{"compound": "gaseous GeF3Br⁻", "system": "doublet, anion of: bromotrifluorogermane", "method": "ωB97X-D3(BJ)", "highest Hirshfeld spin population on one F atom": 0.12, "Hirshfeld spin population on the Br atom": 0.32}
{"compound": "gaseous ZrF4(OMe2)⁻", "system": "doublet, anion of: (dimethyl ether)tetrafluorozirconium", "method": "ωB97X-D3(BJ)", "remark": "the ion is at best metastable", "highest Hirshfeld spin population on one F atom": 0.04, "Hirshfeld spin population on the dimethyl ether ligand": 0.04}
{"compound": "gaseous WF5(OiPr)⁺", "system": "doublet, cation of: pentafluoro(isopropoxo)tungsten", "method": "ωB97X-D3(BJ)", "remark": "the ion is at best metastable", "highest Hirshfeld spin population on one F atom": 0.01, "Hirshfeld spin population on the isopropoxo ligand": 0.96}
{"compound": "gaseous C6HF5⁻", "system": "doublet, anion of: pentafluorobenzene", "method": "ωB97X-D3(BJ)", "highest Hirshfeld spin population on one F atom": 0.10, "lowest Hirshfeld spin population on one C atom that bears no H": 0.03, "highest Hirshfeld spin population on one C atom that bears no H": 0.37, "Hirshfeld spin population on the CH group": 0.17}
{"compound": "gaseous CF3CF=CHF⁺", "system": "doublet, cation of: (Z)-1,2,3,3,3-pentafluoropropene", "method": "ωB97X-D3(BJ)", "highest Hirshfeld spin population on one F atom": 0.13, "Hirshfeld spin population on the CH group": 0.36, "lowest Hirshfeld spin population on one C atom that bears no H": 0.02, "highest Hirshfeld spin population on one C atom that bears no H": 0.35}
{"compound": "gaseous TiF3(NMe2)⁻", "system": "doublet, anion of: (dimethylamido)trifluorotitanium", "method": "ωB97X-D3(BJ)", "highest Hirshfeld spin population on one F atom": 0.03, "Hirshfeld spin population on the dimethylamido ligand": 0.04}
{"compound": "gaseous CF3CH=CF2⁻", "system": "doublet, anion of: 1,1,3,3,3-pentafluoropropene", "method": "ωB97X-D3(BJ)", "highest Hirshfeld spin population on one F atom": 0.09, "lowest Hirshfeld spin population on one C atom that bears no H": 0.05, "highest Hirshfeld spin population on one C atom that bears no H": 0.53, "Hirshfeld spin population on the CH group": 0.24}
{"compound": "gaseous TaF3Cl2⁻", "system": "doublet, anion of: dichlorotrifluorotantalum", "method": "ωB97X-D3(BJ)", "highest Hirshfeld spin population on one F atom": 0.04, "Hirshfeld spin population on each Cl atom": 0.06}